DFT results

compound & case & method & Sr effective coordination number & average length of bonds to Sr [Å] & Hf effective coordination number & average length of bonds to Hf [Å] & O effective coordination number & average length of bonds to O [Å] \\
\hline
Sr-substituted polar orthorhombic HfO$_2$ with Sr on 3.12% of cation sites and 1.56% of the O sites vacant to compensate it & (001) film, 0% biaxial strain, one Hf$_{31}$SrO$_{63}$ SQS & r2SCAN+rVV10 & 6.3 & 2.434 & 6.7 & 2.128 & 3.4 & 2.129 \\